Computed values

- freestanding (011)-oriented monoclinic HfO₂ (P21/c) thin film with a thickness of 8 cation layers, uncapped, biaxial strain: -1.5%: r2SCAN+rVV10 (remark: this method missed its lab check) percentage change from bulk in the separation of cation layers 1 and 2 (labelled from the surface inwards, mean of upper and lower faces) -10.9 %, percentage change from bulk in the separation of cation layers 2 and 3 (labelled from the surface inwards, mean of upper and lower faces) 2.2 %, percentage change from bulk in the separation of cation layers 3 and 4 (labelled from the surface inwards, mean of upper and lower faces) -0.3 %, percentage change from bulk in the separation of cation layers 4 and 5 (labelled from the surface inwards, mean of upper and lower faces) 0.2 %